We ran MACE-MPA-0 (machine-learned potential) on Ti₂Co₃NiAl₁₀ (#38) (ε_[010] = +1.6%, uniaxial) and found that its strain energy Es is 2.085 meV/atom and its uniaxial tensile stress (negative in compression) is 2.959 GPa. We ran HSE06 hybrid DFT on L12 Pd3Sn (Pm-3m) (-3% biaxial strain in the (001) plane, other dimensions held) and found that its strain energy Es is 32.30 meV/atom and its mean biaxial stress (tension positive) is -12.50 GPa. When h-BN (#194) (ε_[11̄00] = -2.4%, uniaxial) is calculated with DFT-LDA, the strain energy Es is 14.03 meV/atom and the uniaxial tensile stress (negative in compression) is -21.40 GPa. We ran DFT (PBEsol) on AgCdGaTe₂Se (#9) ((100)-plane biaxial strain: -1.5%) and found that its strain energy Es is 3.602 meV/atom and its mean biaxial stress (tension positive) is -1.273 GPa. When PtRhCo₈ (#83) (+3% biaxial strain in (001), no Poisson relaxation) is calculated with DFT (PBEsol) (remark: doubtful), the strain energy Es is 29.87 meV/atom. We ran GFN1-xTB (tight binding) on ordered Sn₀.₅Si₀.₁₂₅Ge₀.₃₇₅ (#160) (ε_[0001] = -1.5%, uniaxial) and found that its strain energy Es is 1.678 meV/atom and its uniaxial tensile stress (negative in compression) is -1.076 GPa. We ran DFT (PBEsol) on In₂Ti₂O₇ (#12) ((001)-plane biaxial strain: -1%) and found that its strain energy Es is 1.939 meV/atom and its mean biaxial stress (tension positive) is -2.091 GPa. We ran PET-MAD-S 1.6 (machine-learned potential) on TaW₃Cu₂ (#65) (+3% uniaxial deformation along [010], cell otherwise fixed) and found that its strain energy Es is 13.10 meV/atom and its uniaxial tensile stress (negative in compression) is 9.193 GPa.